Calculated properties

Calculations on a neutral O interstitial in CuPbAsO4 (P-1) (28-atom cell) with HSE06 (remark: doubtful: a hybrid seldom loses a moment, so this one has probably kept a false state from its start) yield a calculated widest band gap in the vicinity of the Fermi level of 2.142 eV, a calculated energy of the lowest unoccupied state relative to the highest occupied state of 2.142 eV, a net spin magnetization integrated over the cell of 0.000 μ_B and a largest local spin magnetic moment μ_spin of 0.682 μ_B.